First-principles data

DFT (r2SCAN) predicts that a random substitutional alloy of CuAl0.633Sc0.367O2 (R-3m) has a formation energy from the elements of -2.36 eV atom⁻¹.
DFT (r2SCAN) gives a (20-1) slab of monoclinic calcium gallogermanate (Ca3Ga2Ge4O14) (C2) (terminated by O over Ge, from the bulk band edges) an electron affinity (EA) of 3.52 eV.